DFT results

1. SbSc2Se(11-20) slab (space group P-6m2, No. 187), 7.9 Å film: r2SCAN+SOC (remark: doubtful: it includes the strain energy of another functional's geometry) surface formation energy 0.94 J/m²
2. ScCrO4 (space group I41/amd), (110) surface, 9.5 Å film: r2SCAN meta-GGA surface formation energy 0.78 J/m²
3. V5Se4 (space group I4/m), (110) surface, 19.5 Å film: DFT-LDA (remark: doubtful: it includes the strain energy of another functional's geometry) surface formation energy 0.78 J/m²
4. SrPdSb (space group P-6m2), (11-20) surface, 6.8 Å film: PET-OMat-S (machine-learned potential) surface formation energy 0.76 J/m²
5. C2HfNTi2(110) slab (space group I4mm, No. 107), 6.6 Å film: HSE03+SOC (remark: doubtful: it includes the strain energy of another functional's geometry) surface formation energy 1.51 J/m²
6. CoFe3Pt4(110) slab (space group P4/mmm, No. 123), 9.5 Å film: HSE06 hybrid DFT (remark: doubtful: it includes the strain energy of another functional's geometry) surface formation energy 1.95 J/m²
7. Sn3SrTi(11-20) slab (space group P63/mmc, No. 194), 6.9 Å film: r2SCAN meta-GGA surface formation energy 0.98 J/m²
8. Pt7Ag6 (space group R-3m), (10-11) surface, 4.5 Å film: DFT-LDA (remark: doubtful: it includes the strain energy of another functional's geometry) surface formation energy 1.98 J/m²